First-principles data

r²SCAN+rVV10 gives BiScSe3 (space group R3m) (at 600 K) a cubic forces at classical thermal displacements percent of harmonic of 26, a four phonon percent of heat carrying phonons scattering of 11 and a tunnelling percent of conductivity of 8.
r2SCAN gives SrAl2Sb2O7 (space group R32) (at 600 K) a cubic forces at classical thermal displacements percent of harmonic of 23, a four phonon percent of heat carrying phonons scattering of 18 and a tunnelling percent of conductivity of 16.
r²SCAN+rVV10 predicts that Cd4BeTe5 (space group I-4) (at 300 K) has a cubic forces at classical thermal displacements percent of harmonic of 23, a four phonon percent of heat carrying phonons scattering of 18 and a tunnelling percent of conductivity of 3.
r2SCAN predicts that Li2EuSiO4 (space group P3121) (at 600 K) has a cubic forces at classical thermal displacements percent of harmonic of 23, a four phonon percent of heat carrying phonons scattering of 9 and a tunnelling percent of conductivity of 30.